Crystal  Space group  System  Functional  Remark  Result
CsLiCdSe2  Cm  -  hybrid DFT (HSE06)  -  average volume per atom 29.3 Å³/atom
orthorhombic Ta2Zn  Fmmm  uniaxial strain ∥ [010]: -1%  WC  -  electronic density of states near the Fermi level (within about 0.2 eV) 0.811 states/eV per atom; avg. Fermi velocity v_F 4.416 10⁵ m/s
triclinic AsOI  P-1  -  rVV10  -  E_form -0.87 eV atom⁻¹
La2HfRh4Si3  P-4m2  -  PET-MAD-S 1.6 (machine-learned potential)  -  E_form -1.09 eV atom⁻¹
trigonal Ti3PtS8  P-3m1  -  r2SCAN+D3(BJ)  -  average volume per atom 19.1 Å³/atom
rhombohedral CaAgCl6  R-3m  -  DFT (LDA)  -  E_form -1.24 eV atom⁻¹
trigonal La2CCl2  P-3m1  same cell size and shape as Gd2CCl2  r2SCAN+D3(BJ)  -  m_e* 0.43 m0
monoclinic CaCu2SiTe3S  Pc  -  M06-SX  -  onset of the high-absorption region (α ≥ 10/μm) 2.853 eV; optical reflectance for 589 nm light 24.88 %; real part of the complex refractive index at 589 nm 2.991; 589 nm extinction coefficient 0.000; real part of the complex refractive index at 193 nm 2.201; 193 nm extinction coefficient 1.808
rhombohedral ScBN2  R3m  -  PET-OMAD-S (machine-learned potential)  -  average volume per atom 9.8 Å³/atom
monoclinic HfTi2Se6  C2/m  -  r2SCAN+D3(BJ)  -  electronic density of states near the Fermi level (within about 0.2 eV) 0.126 states/eV per atom
Zr2V2C3N  R-3m  -  SevenNet-l3i5 (machine-learned potential)  -  C44 164.0 GPa; Hill-averaged Poisson ratio 0.267; polycrystalline longitudinal sound velocity 8.249 km/s; speed of sound (shear waves, polycrystal) 4.654 km/s; θ_D from elastic constants 694.5 K
cubic Ag2CuSn  Fm-3m  at a pressure of 4 GPa  hybrid DFT (HSE06)  -  electronic density of states near the Fermi level (within about 0.2 eV) 0.184 states/eV per atom; avg. Fermi velocity v_F 14.79 10⁵ m/s
Sn4Se3Te  -  sheet, +0.75% biaxial strain in its plane  DFT (r2SCAN)  doubtful  m_e* 0.18 m0
tetragonal Ba2CaRuO6  I4/m  -  mBEEF  not the ground state  calculated bandgap 0.00 eV
Ta5Mn  Cmmm  -  SCAN+rVV10  -  electronic density of states near the Fermi level (within about 0.2 eV) 0.972 states/eV per atom
orthorhombic Al3B4N5As2  Imm2  -  DFT (r2SCAN)  -  calculated density 4.134 g/cm^3; mean NN distance 1.796 Å; unit-cell parameter a 2.914 Å; b-axis lattice constant 3.047 Å; c-axis lattice parameter 31.13 Å; avg. 1NN shell distance (N site) 1.772 Å
rhombohedral Pb7S5Se2  R-3m  -  PET-OMat-S (machine-learned potential)  without LO-TO splitting  ω_max(Γ) 221 cm^-1
Al6N3As2Bi  Cm  -  PET-MAD-S 1.6 (machine-learned potential)  -  G_H 37.89 GPa; isotropic Young's modulus in the Voigt–Reuss–Hill (VRH) scheme 98.88 GPa; Hill-averaged Poisson ratio 0.305; polycrystalline longitudinal sound velocity 5.472 km/s; speed of sound (shear waves, polycrystal) 2.900 km/s; θ_D from elastic constants 373.2 K
tetragonal Fe5PbAl4  P4/mmm  -  SevenNet-l3i5 (machine-learned potential)  -  E_form -0.18 eV atom⁻¹
triclinic C4H5IN2O  P-1  at a pressure of 4 GPa  GLLB-SC  doubtful  m_e* 2.28 m0
Cs4Pb4I3Cl9  Pm  +1% biaxial strain in the (100) plane  hybrid DFT (HSE06)  -  calculated minimum direct band gap 3.553 eV; hole eff. mass (directional harmonic avg.) 1.716 m0
monoclinic Rh3CoCu6Al2  Cm  -  HSE03  -  net spin moment 0.23 μB/atom
orthorhombic TaOsP  Pnma  -  DFT-PBEsol  -  E_form -0.64 eV atom⁻¹
CsCl-type LaIn  -  -  DFT-PBEsol  -  E_form -0.53 eV atom⁻¹